Compound & Symmetry & Functional & Volume per atom [Å³ per atom] \\
\hline
La₂Sc₆SbAs₇ & Imm2 & PBEsol & 22.7 \\
Cs₂Cd₂SbBi & P4mm & revTPSS & 37.7 \\